{"formula": "rock-salt NdP", "xc": "GGA-PBEsol", "αK_T (PBEsol, 300 K) [MPa/K]": 2.23}
{"formula": "AlMoTi2", "sg": "Fm-3m", "xc": "GGA-PBEsol", "αK_T (PBEsol, 300 K) [MPa/K]": 3.47}
{"formula": "AsSbTa", "sg": "C2/m", "xc": "GGA-PBEsol", "αK_T (PBEsol, 300 K) [MPa/K]": 2.71, "PBEsol magnitude of the mean linear thermal expansivity at T = 300 K [10⁻⁶/K]": 7.5}
{"formula": "NaCl-type LaSb", "xc": "GGA-PBEsol", "αK_T (PBEsol, 300 K) [MPa/K]": 1.67}
{"formula": "CaPdTl", "sg": "P-62m", "xc": "GGA-PBEsol", "αK_T (PBEsol, 300 K) [MPa/K]": 3.19}
{"formula": "O6Sr2TaTi", "sg": "I4/m", "xc": "GGA-PBEsol", "αK_T (PBEsol, 300 K) [MPa/K]": 5.24, "PBEsol-calculated average linear TEC mismatch with a 11 × 10⁻⁶ K⁻¹ target in the range 300–1000 K [10⁻⁶/K]": 0.4}
{"formula": "ErIn2PmTe4", "sg": "R-3m", "xc": "GGA-PBEsol", "αK_T (PBEsol, 300 K) [MPa/K]": 1.96, "adiabatic dT/dP at T = 300 K (DFT-PBEsol) [K/GPa]": 14.3}
{"formula": "MnP-type PW", "xc": "GGA-PBEsol", "αK_T (PBEsol, 300 K) [MPa/K]": 4.40, "PBEsol magnitude of the mean linear thermal expansivity at T = 300 K [10⁻⁶/K]": 6.3}
{"formula": "cubic Laves phase Be2Nb", "xc": "GGA-PBEsol", "αK_T (PBEsol, 300 K) [MPa/K]": 3.43}
{"formula": "Y2Th2SbAs3", "sg": "R-3m", "xc": "GGA-PBEsol", "αK_T (PBEsol, 300 K) [MPa/K]": 2.23, "absolute value of the thermal pressure coefficient at 300 K (PBEsol) [MPa/K]": 2.23}
{"formula": "NdRe4Si2", "sg": "Cmmm", "xc": "GGA-PBEsol", "αK_T (PBEsol, 300 K) [MPa/K]": 3.17, "PBEsol magnitude of the mean linear thermal expansivity at T = 300 K [10⁻⁶/K]": 5.7}
{"formula": "BScSi", "sg": "I41md", "xc": "GGA-PBEsol", "αK_T (PBEsol, 300 K) [MPa/K]": 3.44}
{"formula": "ScZr", "sg": "C2/m", "xc": "GGA-PBEsol", "αK_T (PBEsol, 300 K) [MPa/K]": 1.60}
{"formula": "LuN2Ti", "sg": "R-3m", "xc": "GGA-PBEsol", "αK_T (PBEsol, 300 K) [MPa/K]": 5.53}
{"formula": "TmTl7", "sg": "Fm-3m", "xc": "GGA-PBEsol", "αK_T (PBEsol, 300 K) [MPa/K]": 3.51, "adiabatic dT/dP at T = 300 K (DFT-PBEsol) [K/GPa]": 14.4}
{"formula": "LaBC5", "sg": "Amm2", "xc": "GGA-PBEsol", "αK_T (PBEsol, 300 K) [MPa/K]": 2.18}
{"formula": "NaPb2Tl4Tm", "sg": "I4/mmm", "xc": "GGA-PBEsol", "αK_T (PBEsol, 300 K) [MPa/K]": 3.31, "adiabatic dT/dP at T = 300 K (DFT-PBEsol) [K/GPa]": 14.3}
{"formula": "InOSc3", "sg": "Pm-3m", "xc": "GGA-PBEsol", "αK_T (PBEsol, 300 K) [MPa/K]": 3.56, "absolute value of the thermal pressure coefficient at 300 K (PBEsol) [MPa/K]": 3.56}
{"formula": "B6ReTi3", "sg": "Amm2", "xc": "GGA-PBEsol", "αK_T (PBEsol, 300 K) [MPa/K]": 4.74}
{"formula": "C40 NbSi2", "xc": "GGA-PBEsol", "αK_T (PBEsol, 300 K) [MPa/K]": 3.89}
{"formula": "Pd3Se2Tl2", "sg": "R-3m", "xc": "GGA-PBEsol", "αK_T (PBEsol, 300 K) [MPa/K]": 3.89}
{"formula": "Al3B4N", "sg": "Cm", "xc": "GGA-PBEsol", "αK_T (PBEsol, 300 K) [MPa/K]": 2.79}
{"formula": "cubic antiperovskite NNi3Zn", "xc": "GGA-PBEsol", "αK_T (PBEsol, 300 K) [MPa/K]": 6.61}
{"formula": "AlB2-type B2Sc", "xc": "GGA-PBEsol", "αK_T (PBEsol, 300 K) [MPa/K]": 3.41}